DFT results

When an In atom (bonded to 5 O at 2.04 to 2.27 Å) in a-InGaZnO4 (cooling rate 270 K/ps) (quenched, defect-free, sample ID 3) is calculated with HSE06 on r2SCAN geometries (remark: such values missed their lab check, which had only other elements; a learned potential made the glass; the sign means little, as η is near 1), the quadrupole coupling C_Q of ¹¹⁵In is 260 MHz.